crystal, space group, theory, ΔEf [eV per atom]
CaAuAgSiGe, "C222_1, no. 20", PET-MAD-S 1.6 (machine-learned potential), -0.40